{"compound": "Ni9Bi", "space_group": "P4/mmm", "method": "DFT (r2SCAN)", "mean atomic volume [A^3/atom]": 13.3}
{"compound": "CeMgAl4C4", "space_group": "P-3m1", "method": "DFT (r2SCAN)", "mean atomic volume [A^3/atom]": 12.3}